Simulation summary

Within PBEsol, monoclinic SrHOBr (C2/m, #12) is found to have a volume of 20.1 Å³/atom.
Within HSE06, tetragonal LiAlS2 (lithium aluminum sulfide) (I-42d, #122) is found to have a volume of 19.7 Å³/atom.